Simulation summary

We ran HSE06 on CaPbO3 [Pnma] and found that its computed minimum direct band gap is 1.71 eV and its computed E_g (with SOC) is 1.70 eV.

We ran HSE06 on thortveitite (Sc2Si2O7) [C2/m] and found that its computed minimum direct band gap is 6.62 eV.

When Ag3VO4 [Pmn21] is calculated with HSE06, the computed minimum direct band gap is 2.14 eV.

We ran PBEsol on NaSnF3 [P63mc] and found that its computed minimum direct band gap is 4.32 eV.